Calculated properties

According to AM05, LiP₃O₈ (#12) (remark: doubtful: it relaxed to a cell whose proportions differ from the given one's by over 8%) has an enthalpy of formation of -2.0 eV/atom.

According to r2SCAN, CaCu₂Si₂ (#139) has an enthalpy of formation of -0.4 eV/atom.

At the r2SCAN level, Na₂InH₅ (#123) shows an enthalpy of formation of 0.0 eV/atom.

According to PET-OMat-S (machine-learned potential), HfSn₅N₈ (#166) has an enthalpy of formation of -0.1 eV/atom.

According to PBEsol, Mn3Ag11 (C2/m) has an enthalpy of formation of 0.1 eV/atom.

At the PBEsol+D3(BJ) level, C22H32S4 (P-1) (remark: doubtful: it includes the strain energy of another functional's geometry) shows an enthalpy of formation of -0.1 eV/atom.

At the mBEEF level, TaTi₇N₄ (#156) (remark: doubtful: it includes the strain energy of another functional's geometry) shows an enthalpy of formation of -1.3 eV/atom.

According to vdW-DF2, HfGeSi₂O₈ (#119) has an enthalpy of formation of -2.5 eV/atom.

According to LDA, Cs₂MgGe (#63) has an enthalpy of formation of -0.2 eV/atom.

At the r²SCAN+D3(BJ) level, B2Al4As5P (P3m1) (remark: doubtful: it includes the strain energy of another functional's geometry) shows an enthalpy of formation of -0.3 eV/atom.

At the HSE06 level, Y₄InTe₂S (#139) (remark: doubtful: it includes the strain energy of another functional's geometry) shows an enthalpy of formation of -1.4 eV/atom.

At the r2SCAN level, tungsten(VI) oxytetrafluoride (#15) (remark: doubtful: it includes the strain energy of another functional's geometry) shows an enthalpy of formation of -2.8 eV/atom. Experiment gives WOF4 (C2/m) a formation enthalpy of -1414.5 kJ/mol (298 K).

At the PET-MAD-S 1.6 (machine-learned potential) level, Ba₂Pt₄CuGe₃ (#115) shows an enthalpy of formation of -0.7 eV/atom.

At the PBEsol level, Au₂CuPd₇Sn₂ (#8) shows an enthalpy of formation of -0.3 eV/atom.

At the r2SCAN level, NdIrInGa₄ (#123) (remark: doubtful: it includes the strain energy of another functional's geometry) shows an enthalpy of formation of -0.2 eV/atom.

According to r2SCAN, Ag₄CuIn₃ (#156) has an enthalpy of formation of 0.1 eV/atom.

At the r2SCAN level, Pb2TiRuO6 (P4/mmm) shows an enthalpy of formation of -1.9 eV/atom.

At the LDA level, In4Al2N5As (P3m1) (remark: doubtful: it includes the strain energy of another functional's geometry) shows an enthalpy of formation of -0.5 eV/atom.

At the PET-OMat-S (machine-learned potential) level, Hf3ScP2 (P-4m2) shows an enthalpy of formation of -0.9 eV/atom.

At the PET-OMat-S (machine-learned potential) level, Sc₄AgZn₂In (#166) shows an enthalpy of formation of -0.4 eV/atom.

At the MACE-MPA-0 (machine-learned potential) level, Ge7Si (P-43m) shows an enthalpy of formation of 0.0 eV/atom.

At the PBEsol level, Pt₈Zr (#139) shows an enthalpy of formation of -0.5 eV/atom.

At the r2SCAN level, CuInSn (#166) (remark: doubtful: it includes the strain energy of another functional's geometry) shows an enthalpy of formation of 0.1 eV/atom.

According to MACE-MPA-0 (machine-learned potential), Co₄PtMn₃ (#160) has an enthalpy of formation of 0.1 eV/atom.

At the r²SCAN+D3(BJ) level, V₂Se₅ (#59) shows an enthalpy of formation of -0.4 eV/atom.

According to PBEsol, ordered W₀.₇₅Mo₀.₂₅O₃ (#8) has an enthalpy of formation of -2.2 eV/atom.

At the LDA level, Zn₄NiMnGa₂ (#123) (remark: not the ground state; doubtful: it includes the strain energy of another functional's geometry) shows an enthalpy of formation of 0.1 eV/atom.

According to r2SCAN, K₆Fe₂O₅ (#8) has an enthalpy of formation of -1.5 eV/atom.

According to SevenNet-l3i5 (machine-learned potential), Zr₃MoCo₂Cu₂ (#99) (remark: doubtful: it relaxed to a cell whose proportions differ from the given one's by over 8%) has an enthalpy of formation of -0.1 eV/atom.

At the SevenNet-l3i5+D3(BJ) (machine-learned potential) level, In4TeSe2S (P3m1) shows an enthalpy of formation of -0.4 eV/atom.

According to rSCAN, K₂ZrTaN₆ (#225) (remark: doubtful: it includes the strain energy of another functional's geometry) has an enthalpy of formation of 0.2 eV/atom.

At the r²SCAN+D3(BJ) level, Mo₃S₄Se₂ (#8) shows an enthalpy of formation of -1.0 eV/atom.